Calculated properties

HfZrCuSi4 (hafnium zirconium copper silicide) [#63] by r²SCAN => atomic volume 15.7 Å^3/atom
K3NaOs2O8 (potassium sodium osmium oxide) [#164] by r²SCAN shifted to the HSE06 gap => long-wavelength limit of the optical refractive index n∞ 1.87, ion-clamped dielectric constant 3.48, 589 nm refractive index 1.97, birefringence in the long-wavelength limit 0.077, 589 nm birefringence 0.078, photon energy hν at the 1 per micron onset of direct absorption 2.50 eV
Mg14AlSb (magnesium aluminum antimonide) [#38] by r²SCAN => zz component of the Al electric-field-gradient tensor in its principal axis system 2.33 ×10²¹ V/m², asymmetry parameter of the electric field gradient at Al 0.06, magnitude of e²qQ/h at the Al site 8.25 MHz, highest zero-field quadrupole resonance frequency of the Al nuclei 2.47 MHz, zz component of the Sb electric-field-gradient tensor in its principal axis system -4.75 ×10²¹ V/m², asymmetry parameter of the electric field gradient at Sb 0.54
intermetallic RhIrAl2 [#123] by r²SCAN => 4d-projected electron count per Rh site in the occupied bands 8.5, mean energy of the filled rhodium 4d states measured from the Fermi level -3.69 eV, 5d-projected electron count per Ir site in the occupied bands 8.2, mean energy of the filled iridium 5d states measured from the Fermi level -4.06 eV, 3p-projected electron count per Al site in the occupied bands 2.1, mean energy of the filled aluminum 3p states measured from the Fermi level -5.30 eV
Ac2ZnCrO6 [P4/mmm] by r²SCAN+U => calculated minimum direct energy gap 0.56 eV, calculated Eg^SOC 0.41 eV
BiAsSe3 [#11] by r²SCAN+rVV10 => CBM effective mass 0.26 mₑ
MgPdAu4 [C2/m] by HSE06 => calculated band gap Eg 0.00 eV
intermetallic ScCoGa5 [#123] by r²SCAN => zz component of the Sc electric-field-gradient tensor in its principal axis system -0.65 ×10²¹ V/m², asymmetry parameter of the electric field gradient at Sc 0.00, magnitude of e²qQ/h at the Sc site 3.44 MHz, highest zero-field quadrupole resonance frequency of the Sc nuclei 0.737 MHz